With r²SCAN, we obtain for GaBiV2O8 in P-1 a crystallographic density D_x of 6.016 g/cc, an average nearest-neighbor distance of 1.814 Å, an a-axis lattice constant of 4.822 Å, a b lattice parameter of 5.950 Å, a cell length c of 10.04 Å and a ⟨d⟩ from the Bi site to its 6 NNs of 2.371 Å. With GGA-PBEsol, we obtain for NaLaO2 in I41/amd a crystallographic density D_x of 4.987 g/cc, an average nearest-neighbor distance of 2.417 Å, an a-axis lattice constant of 4.768 Å, a cell length c of 11.36 Å and a ⟨d⟩ from the La site to its 6 NNs of 2.425 Å. In experiments on it, a = 4.8, c = 11.29 Å (α-LiFeO2 type). Calculations on MgO₆Sc₂Sn in P6̄m2, #187 with HSE yield a crystallographic density D_x of 4.556 g/cc, an average nearest-neighbor distance of 1.996 Å, an a-axis lattice constant of 3.487 Å, a cell length c of 11.39 Å and a ⟨d⟩ from the Sn site to its 5 NNs of 1.988 Å. Calculations on Au₂BiIn in Amm2, #38 with r²SCAN yield a crystallographic density D_x of 12.35 g/cc and an average nearest-neighbor distance of 2.836 Å. With r²SCAN, we obtain for CSi₇ in P4̄m2, #115 a crystallographic density D_x of 2.495 g/cc, an average nearest-neighbor distance of 2.217 Å, an a-axis lattice constant of 3.649 Å, a cell length c of 10.43 Å and a ⟨d⟩ from the C site to its 4 NNs of 2.076 Å. Calculations on Nb₂NiPt in P2₁/m, #11 with r²SCAN yield a crystallographic density D_x of 11.97 g/cc, an average nearest-neighbor distance of 2.676 Å, an a-axis lattice constant of 4.962 Å, a b lattice parameter of 4.530 Å, a cell length c of 5.439 Å and an angle β between the conventional lattice vectors a and c of 93.72 deg. With r²SCAN, we obtain for Ga in R3̄m, #166 a crystallographic density D_x of 6.494 g/cc, an average nearest-neighbor distance of 2.923 Å, an a-axis lattice constant of 2.939 Å, a cell length c of 21.46 Å and a ⟨d⟩ from the Ga site to its 12 NNs of 2.932 Å. In experiments on Ga (orthorhombic, Cmce), the density is 5.93 g/cm³ (298 K). With HSE, we obtain for CaCl₆Si in R3̄, #148 a crystallographic density D_x of 2.405 g/cc, an average nearest-neighbor distance of 2.286 Å, an a-axis lattice constant of 6.271 Å, a cell length c of 17.08 Å and an average distance from the Cl site to its first coordination shell of 2.213 Å. With r²SCAN, we obtain for SSe₂Zn₃ in P3m1, #156 a crystallographic density D_x of 4.939 g/cc, an average nearest-neighbor distance of 2.395 Å, an a-axis lattice constant of 3.940 Å, a cell length c of 19.31 Å and a ⟨d⟩ from the Zn site to its 4 NNs of 2.414 Å. Calculations on Ag2FeCuSb2O8 in P-4 with GGA-PBEsol yield a crystallographic density D_x of 5.790 g/cc, an average nearest-neighbor distance of 1.981 Å, an a-axis lattice constant of 5.800 Å, a cell length c of 6.025 Å and a ⟨d⟩ from the Sb site to its 4 NNs of 1.914 Å. With r²SCAN, we obtain for BrI₅Rb₂V in I4mm, #107 a crystallographic density D_x of 4.362 g/cc, an average nearest-neighbor distance of 2.932 Å, an a-axis lattice constant of 8.419 Å, a cell length c of 10.06 Å and a ⟨d⟩ from the Rb site to its 12 NNs of 4.004 Å. With GGA-PBEsol, we obtain for MnPd₅ in Amm2, #38 a crystallographic density D_x of 11.23 g/cc, an average nearest-neighbor distance of 2.675 Å, an a-axis lattice constant of 4.471 Å, a b lattice parameter of 2.793 Å, a cell length c of 13.90 Å and a ⟨d⟩ from the Pd site to its 12 NNs of 2.740 Å. With r²SCAN, we obtain for AgLaPbSe₃ in P2₁/m, #11 a crystallographic density D_x of 6.761 g/cc, an average nearest-neighbor distance of 2.873 Å, an a-axis lattice constant of 8.748 Å, a b lattice parameter of 4.270 Å, a cell length c of 9.280 Å and an angle β between the conventional lattice vectors a and c of 101.8 deg. Calculations on Ni₈Zn in I4/mmm, #139 with r²SCAN yield a crystallographic density D_x of 9.198 g/cc, an average nearest-neighbor distance of 2.448 Å, an a-axis lattice constant of 7.431 Å, a cell length c of 3.498 Å and a ⟨d⟩ from the Zn site to its 12 NNs of 2.493 Å. With r²SCAN, we obtain for Ba5Hf4Te13 in I4/mmm a crystallographic density D_x of 6.324 g/cc, an average nearest-neighbor distance of 2.999 Å, an a-axis lattice constant of 5.610 Å, a cell length c of 51.05 Å and an average distance from the Te site to its first coordination shell of 2.831 Å. With GGA-PBEsol, we obtain for Cs₃F₆Sc in Fm3̄m, #225 a crystallographic density D_x of 4.225 g/cc, an average nearest-neighbor distance of 2.367 Å, an a-axis lattice constant of 9.571 Å and a ⟨d⟩ from the Sc site to its 6 NNs of 2.013 Å. With r²SCAN, we obtain for LaSi₂Zn₂ in P4/mmm, #123 a crystallographic density D_x of 5.782 g/cc, an average nearest-neighbor distance of 2.599 Å, an a-axis lattice constant of 4.143 Å, a cell length c of 5.453 Å and a ⟨d⟩ from the Zn site to its 8 NNs of 2.762 Å. Calculations on CaO₃Zn₂ in Pmmn, #59 with r²SCAN yield a crystallographic density D_x of 5.262 g/cc, an average nearest-neighbor distance of 2.032 Å, an a-axis lattice constant of 4.461 Å, a b lattice parameter of 9.650 Å, a cell length c of 3.209 Å and a ⟨d⟩ from the Zn site to its 4 NNs of 2.075 Å. Calculations on joséite-B (Bi₄STe₂) with r2SCAN+D3(BJ) yield a crystallographic density D_x of 8.150 g/cc, an average nearest-neighbor distance of 3.025 Å, an a-axis lattice constant of 4.342 Å, a cell length c of 42.05 Å and an average distance from the Bi site to its first coordination shell of 3.027 Å. Experiment gives it a density of 8.39 g/cm³ (joséite-B, calculated from measured cell, X-ray cell) and a = 4.33, c = 40.75 Å (joséite-B). Calculations on AgF₆Hf in P4/mmm, #123 (P4/mmm order with 67% unlike pairs) with GGA-PBEsol yield a crystallographic density D_x of 4.525 g/cc and an average nearest-neighbor distance of 1.990 Å. Calculations on SiW₇ in Fmmm, #69 with r²SCAN yield a crystallographic density D_x of 17.61 g/cc, an average nearest-neighbor distance of 2.706 Å, an a-axis lattice constant of 6.296 Å, a b lattice parameter of 6.297 Å, a cell length c of 12.51 Å and a ⟨d⟩ from the W site to its 8 NNs of 2.720 Å. With r²SCAN, we obtain for MgSc3Se in Cmcm a crystallographic density D_x of 3.335 g/cc, an average nearest-neighbor distance of 2.720 Å, an a-axis lattice constant of 3.700 Å, a b lattice parameter of 12.54 Å, a cell length c of 10.23 Å and a ⟨d⟩ from the Se site to its 6 NNs of 2.622 Å. Calculations on C5H5ClISb in P21/m with r2SCAN+D3(BJ) yield a crystallographic density D_x of 2.572 g/cc, an average nearest-neighbor distance of 1.316 Å, an a-axis lattice constant of 7.554 Å, a b lattice parameter of 6.589 Å, a cell length c of 9.089 Å and an angle β between the conventional lattice vectors a and c of 94.69 deg. Calculations on Al₂NiS₄ in C2/m, #12 with GGA-PBEsol (remark: not the ground state; doubtful) yield a crystallographic density D_x of 3.619 g/cc, an average nearest-neighbor distance of 2.324 Å, an a-axis lattice constant of 12.20 Å, a b lattice parameter of 3.493 Å, a cell length c of 5.875 Å and an angle β between the conventional lattice vectors a and c of 117.9 deg.